Calculations on rutile tin dioxide (+3.6% (110) biaxial strain) with HISS yield a calculated band gap of 3.21 eV. Experimentally, SnO2 (P42/mnm) has a band gap of 3.7 eV (n-type).